DFT results

Li9BiSb2 [Immm], -1.5% biaxial strain in the (001) plane / HSE06 / computed energy band gap 1.0 eV
BiSb3SeTe5, sheet / r²SCAN / conduction-band effective mass 0.12 m_0
PrScOS2 [P4/nmm, no. 129] / MACE-MPA-0 (machine-learned potential) / ΔEf -2.4 eV/atom
Co21B6Sn2 [Fm-3m] / PBEsol / mean density of states in a window of roughly ±0.4 eV centred on EF 1.188 states/eV per atom / spin polarization P close to the Fermi level -38.97 % / largest local spin magnetic moment μ_spin 1.716 Bohr magnetons